Calculated properties

a-Si$_{0.68}$Zn$_{0.15}$Al$_{0.12}$La$_{0.05}$O$_{1.765}$ / r2SCAN+U with HSE06's shift (remark: a learned potential made the glass) / calculated Tauc optical gap: 5.863 eV / index of refraction (n) for 633 nm light: 1.561
a-S$_{81}$Sb$_{19}$ / r2SCAN with HSE06's shift / calculated Tauc optical gap: 2.165 eV / index of refraction (n) for 1550 nm light: 2.316
amorphous Si82La18 oxide / r2SCAN+U with HSE06's shift (remark: a learned potential made the glass) / calculated Tauc optical gap: 6.614 eV / index of refraction (n) for 633 nm light: 1.593
a-Ga$_{16}$Se$_{84}$ / r2SCAN with HSE06's shift / calculated Tauc optical gap: 1.437 eV
a-S$_{43}$Sb$_{57}$ / r2SCAN with HSE06's shift (remark: a learned potential made the glass; this method failed a lab check: Tauc gap, between like materials) / calculated Tauc optical gap: 0.858 eV
a-As$_{8}$Sb$_{8}$Te$_{84}$ / r2SCAN with HSE06's shift / calculated Tauc optical gap: 0.619 eV
a-Ge$_{38}$Sb$_{22}$Te$_{40}$ / r2SCAN with HSE06's shift (remark: a learned potential made the glass; this method failed a lab check: Tauc gap, between like materials) / calculated Tauc optical gap: 0.383 eV
a-Sb$_{35}$Te$_{65}$ / r2SCAN with HSE06's shift (remark: a learned potential made the glass; this method failed a lab check: Tauc gap, between like materials) / calculated Tauc optical gap: 0.652 eV